We ran r2SCAN+rVV10 on amorphous C75H25 at 2.478 g/cm³ (remark: a learned potential made the glass; this method failed its lab check; its conductivities tend to be low) and found that its Allen-Feldman thermal conductivity (600 K) is 2.62 W/(m K).
When a-Si-Al-Zr-O (cation ratio Si:Al:Zr = 45:41:14) is calculated with r2SCAN+rVV10 (remark: a learned potential made the glass; this method failed its lab check; its conductivities tend to be low), the Allen-Feldman thermal conductivity (100 K) is 0.434 W/(m K), the Allen-Feldman thermal conductivity (150 K) is 0.622 W/(m K), the Allen-Feldman thermal conductivity (200 K) is 0.758 W/(m K), the Allen-Feldman thermal conductivity (250 K) is 0.857 W/(m K), the Allen-Feldman thermal conductivity (400 K) is 1.03 W/(m K) and the Allen-Feldman thermal conductivity (500 K) is 1.09 W/(m K).
When amorphous indium-germanium-tellurium (17 at.% In, 22 at.% Ge and 61 at.% Te) is calculated with r2SCAN+rVV10 (remark: a learned potential made the glass; this method failed its lab check; its conductivities tend to be low), the Allen-Feldman thermal conductivity (100 K) is 0.134 W/(m K), the Allen-Feldman thermal conductivity (150 K) is 0.139 W/(m K), the Allen-Feldman thermal conductivity (200 K) is 0.141 W/(m K), the Allen-Feldman thermal conductivity (250 K) is 0.142 W/(m K), the Allen-Feldman thermal conductivity (400 K) is 0.143 W/(m K) and the Allen-Feldman thermal conductivity (500 K) is 0.143 W/(m K).
We ran r2SCAN+rVV10 on amorphous Zr67Al33 oxynitride with 49% N (remark: a learned potential made the glass; this method failed its lab check; its conductivities tend to be low) and found that its Allen-Feldman thermal conductivity (600 K) is 1.17 W/(m K).
We ran r2SCAN+rVV10 on a-In-Hf-Zr-O (cation ratio In:Hf:Zr = 50:26:24) (remark: a learned potential made the glass; this method failed its lab check; its conductivities tend to be low) and found that its Allen-Feldman thermal conductivity (600 K) is 0.990 W/(m K).
When amorphous Ti68La32 oxide is calculated with r2SCAN+rVV10 (remark: a learned potential made the glass; this method failed its lab check; its conductivities tend to be low), the Allen-Feldman thermal conductivity (600 K) is 1.11 W/(m K).
When a-Si₃₈.₅Ca₃.₃O₁₄N₄₄.₂ is calculated with r2SCAN+rVV10 (remark: a learned potential made the glass; this method failed its lab check; its conductivities tend to be low), the Allen-Feldman thermal conductivity (600 K) is 1.54 W/(m K).
When amorphous Si74B14Al12 oxide is calculated with r2SCAN+rVV10 (remark: a learned potential made the glass; this method failed its lab check; its conductivities tend to be low), the Allen-Feldman thermal conductivity (600 K) is 1.07 W/(m K).
When amorphous Ti-doped La₂O₃ (12 cation % Ti) is calculated with r2SCAN+rVV10 (remark: a learned potential made the glass; this method failed its lab check; its conductivities tend to be low), the Allen-Feldman thermal conductivity (100 K) is 0.448 W/(m K), the Allen-Feldman thermal conductivity (150 K) is 0.582 W/(m K), the Allen-Feldman thermal conductivity (200 K) is 0.666 W/(m K), the Allen-Feldman thermal conductivity (250 K) is 0.720 W/(m K), the Allen-Feldman thermal conductivity (400 K) is 0.796 W/(m K) and the Allen-Feldman thermal conductivity (500 K) is 0.817 W/(m K).
When amorphous B40N29C26H5 at 2.965 g/cm³ is calculated with r2SCAN+rVV10 (remark: a learned potential made the glass; the glass is under strong stress; this method failed its lab check; its conductivities tend to be low), the Allen-Feldman thermal conductivity (600 K) is 2.96 W/(m K).
When amorphous As35Te53S12 is calculated with r2SCAN+rVV10 (remark: a learned potential made the glass; this method failed its lab check; its conductivities tend to be low), the Allen-Feldman thermal conductivity (600 K) is 0.132 W/(m K).
When amorphous germanium-antimony-tellurium (36 at.% Ge, 31 at.% Sb and 33 at.% Te) is calculated with r2SCAN+rVV10 (remark: a learned potential made the glass; this method failed its lab check; its conductivities tend to be low), the Allen-Feldman thermal conductivity (100 K) is 0.160 W/(m K), the Allen-Feldman thermal conductivity (150 K) is 0.168 W/(m K), the Allen-Feldman thermal conductivity (200 K) is 0.170 W/(m K), the Allen-Feldman thermal conductivity (250 K) is 0.172 W/(m K), the Allen-Feldman thermal conductivity (400 K) is 0.173 W/(m K) and the Allen-Feldman thermal conductivity (500 K) is 0.174 W/(m K).